intergranular diffusion of Si along the Σ9 (221)[1-10] symmetric tilt boundary in fcc Al | RPBE (remark: the same calculation in r2SCAN missed its lab check) | activation energy including any defect formation (along [1-10]): 0.62 eV | activation energy including any defect formation (along [11-4]): 0.93 eV | activation energy in the easiest direction minus the bulk's: -0.50 eV | activation energy in the easiest direction minus the bulk's, plus the segregation energy: -0.69 eV
diffusion of Cl in bulk bcc W | r2SCAN meta-GGA (remark: this method missed its lab check) | activation energy including any defect formation: 3.98 eV
In diffusion along the Σ9 (221)[1-10] symmetric tilt grain boundary in fcc Cu | DFT (PBEsol) (remark: the same calculation in r2SCAN missed its lab check) | activation energy including any defect formation (along [1-10]): 0.87 eV
diffusion of oxygen along the Σ5 (210)[001] symmetrical tilt grain boundary in body-centered cubic molybdenum | RPBE (remark: the same calculation in r2SCAN missed its lab check) | activation energy including any defect formation (along [001]): 0.73 eV | activation energy including any defect formation (along [1-20]): 1.59 eV
N diffusion along the fcc Rh Σ3[1-10](111) STGB | r2SCAN meta-GGA (remark: this method missed its lab check) | activation energy including any defect formation (along [1-10]): 1.07 eV | activation energy including any defect formation (along [11-2]): 1.07 eV | activation energy in the easiest direction minus the bulk's: -0.17 eV | activation energy in the easiest direction minus the bulk's, plus the segregation energy: -0.17 eV
Ru self-diffusion along the coincidence interface of Ru(0001) with two sheets of graphene, cell matching 13:16, misorientation 13.9°, strain on graphene -1%/-1% | r²SCAN+rVV10 (remark: the same calculation in r2SCAN missed its lab check; an idealized interface; not relaxed in its magnetic state) | activation energy including any defect formation (along [2-1-10]): 3.16 eV | activation energy including any defect formation (along [01-10]): 3.16 eV | activation energy in the easiest direction minus the bulk's: -2.35 eV
O diffusion along the coincidence interface of Mo(110) with Ti-terminated TiN(111), domain-matched at 14:13 surface unit cells, 0.8° twist, TiN carrying strains of 0.2% and -2.7% | DFT (PBEsol) (remark: the same calculation in r2SCAN missed its lab check; an idealized interface) | activation energy including any defect formation (along [-111]): 1.69 eV | activation energy including any defect formation (along [1-12]): 1.69 eV
oxygen diffusion along the (10-11)[1-210] symmetric tilt grain boundary in hexagonal close-packed ruthenium | r2SCAN meta-GGA (remark: this method missed its lab check) | activation energy including any defect formation (along [1-210]): 0.95 eV | activation energy including any defect formation (along [10-1-2]): 1.88 eV | activation energy in the easiest direction minus the bulk's: -0.19 eV | activation energy in the easiest direction minus the bulk's, plus the segregation energy: -1.03 eV
intergranular diffusion of Ge along the Σ9 (221)[1-10] symmetric tilt boundary in fcc Au | r2SCAN meta-GGA (remark: this method missed its lab check) | activation energy including any defect formation (along [1-10]): 0.49 eV | activation energy including any defect formation (along [11-4]): 0.64 eV
S diffusion along the coincidence interface of Cu(111) with β-Si3N4(0001), matched at 9:1 surface cells, rotated by 0°, Si3N4 strained by -0.3% and -0.3% | DFT (PBEsol) (remark: the same calculation in r2SCAN missed its lab check; an idealized interface; may depend on the cell's width) | activation energy including any defect formation (along [-101]): 1.29 eV | activation energy including any defect formation (along [1-21]): 1.29 eV | activation energy in the easiest direction minus the bulk's: -0.33 eV | activation energy in the easiest direction minus the bulk's, plus the segregation energy: -0.88 eV
Ir self-diffusion along the Σ3 (112)[1-10] symmetric tilt grain boundary in fcc Ir | DFT (PBEsol) (remark: the same calculation in r2SCAN missed its lab check) | activation energy including any defect formation (along [1-10]): 3.34 eV | activation energy including any defect formation (along [11-1]): 2.92 eV | activation energy in the easiest direction minus the bulk's: -1.79 eV
Se diffusion along the Σ9 (221)[1-10] symmetric tilt grain boundary in fcc Ag | RPBE (remark: the same calculation in r2SCAN missed its lab check) | activation energy including any defect formation (along [1-10]): 0.45 eV | activation energy including any defect formation (along [11-4]): 0.73 eV | activation energy in the easiest direction minus the bulk's: -0.52 eV | activation energy in the easiest direction minus the bulk's, plus the segregation energy: -0.80 eV
Mn diffusion along the coincidence interface of Cu(111) with Si-terminated 3C-SiC(111), domain-matched at 13:9 surface unit cells, 13.9° twist, SiC carrying strains of -1.4% and -1.4% | RPBE (remark: the same calculation in r2SCAN missed its lab check; an idealized interface) | activation energy including any defect formation (along [-101]): 1.63 eV | activation energy including any defect formation (along [1-21]): 1.63 eV | activation energy in the easiest direction minus the bulk's: -0.02 eV | activation energy in the easiest direction minus the bulk's, plus the segregation energy: -0.32 eV
in-plane Mn diffusion at the Cu(111)/TiN(111) coincidence interface (Ti-terminated TiN), domain-matched at 4:3 surface unit cells, 30° twist, TiN carrying strains of -2.4% and -2.4% | DFT (PBEsol) (remark: the same calculation in r2SCAN missed its lab check; an idealized interface) | activation energy including any defect formation (along [-101]): 1.74 eV | activation energy including any defect formation (along [1-21]): 1.74 eV
Al diffusion along the coincidence interface of Cu(111) with N-terminated WC-type TaN(0001), domain-matched at 4:3 surface unit cells, 30° twist, TaN carrying strains of -0.6% and -0.6% | DFT (PBEsol) (remark: the same calculation in r2SCAN missed its lab check; an idealized interface) | activation energy including any defect formation (along [-101]): 1.10 eV | activation energy including any defect formation (along [1-21]): 1.10 eV | activation energy in the easiest direction minus the bulk's: -0.88 eV | activation energy in the easiest direction minus the bulk's, plus the segregation energy: -1.57 eV
H diffusion along the coincidence interface of Ru(0001) with Ti-terminated TiN(111), domain-matched at 16:13 surface unit cells, 13.9° twist, TiN carrying strains of 0.3% and 0.3% | DFT (PBEsol) (remark: the same calculation in r2SCAN missed its lab check; an idealized interface) | activation energy including any defect formation (along [2-1-10]): 0.69 eV | activation energy including any defect formation (along [01-10]): 0.69 eV | activation energy in the easiest direction minus the bulk's: 0.11 eV | activation energy in the easiest direction minus the bulk's, plus the segregation energy: -0.39 eV
Rh self-diffusion along the coincidence interface of Rh(111) with bcc Ta(110), CSL-type match of 6:5 surface cells, in-plane rotation 19.5°, Ta strain -0.4% and -2.4% | r2SCAN meta-GGA (remark: this method missed its lab check; an idealized interface; metastable, as the host can rebuild around the defect) | activation energy including any defect formation (along [-101]): 3.09 eV | activation energy including any defect formation (along [1-21]): 3.11 eV
Al self-diffusion along the coherent interface of Al(111) with Ti-terminated TiN(111), matched at 1:1 surface cells, rotated by 0°, TiN strained by -5.6% and -5.6% | RPBE (remark: the same calculation in r2SCAN missed its lab check; an idealized interface) | activation energy including any defect formation (along [-101]): 1.24 eV | activation energy including any defect formation (along [1-21]): 1.24 eV
Cu self-diffusion along the coherent interface of Cu(111) with two sheets of h-BN, domain-matched at 1:1 surface unit cells, 0° twist, BN carrying strains of 0.7% and 0.7% | rev-vdW-DF2 (remark: the same calculation in r2SCAN missed its lab check; an idealized interface) | activation energy including any defect formation (along [-101]): 1.32 eV | activation energy including any defect formation (along [1-21]): 1.32 eV | activation energy in the easiest direction minus the bulk's: -0.52 eV
Cu self-diffusion along the coincidence interface of Cu(111) with two sheets of graphene, cell matching 12:13, misorientation 16.1°, strain on graphene -1.5%/-1.5% | RPBE+D4 (remark: the same calculation in r2SCAN missed its lab check; an idealized interface; its dispersion energy is unsure) | activation energy including any defect formation (along [-101]): 1.41 eV | activation energy including any defect formation (along [1-21]): 1.41 eV | activation energy in the easiest direction minus the bulk's: -1.11 eV
Rh self-diffusion along the coincidence interface of Rh(111) with TiN(001), domain-matched at 16:11 surface unit cells, 4.3° twist, TiN carrying strains of 2.4% and -0.8% | r2SCAN meta-GGA (remark: this method missed its lab check; an idealized interface) | activation energy including any defect formation (along [-101]): 2.09 eV | activation energy including any defect formation (along [1-21]): 2.09 eV | activation energy in the easiest direction minus the bulk's: -1.62 eV
Ru self-diffusion along the coincidence interface of Ru(0001) with Ti(0001), matched at 16:13 surface cells, rotated by 13.9°, Ti strained by 2.2% and 2.2% | DFT (PBEsol) (remark: the same calculation in r2SCAN missed its lab check; an idealized interface; metastable, as the host can rebuild around the defect) | activation energy including any defect formation (along [2-1-10]): 0.76 eV | activation energy including any defect formation (along [01-10]): 0.76 eV | activation energy in the easiest direction minus the bulk's: -4.80 eV